Simulation summary

formula, symmetry, case, method, remark, ΔE_sub [eV]
WTi2VC4, R-3m, "Fe atom occupying a W lattice site, site fraction 1/4", r²SCAN-L, doubtful: it includes the strain energy of another functional's geometry, 1.27